We ran PBEsol on TaNb2P3 (P-6m2) and found that its E$_{form}$ is -1.1 eV atom⁻¹. We ran PBEsol on intermetallic Ti$_2$TaRu$_3$ (P4/mmm, tetragonal) and found that its E$_{form}$ is -0.6 eV atom⁻¹.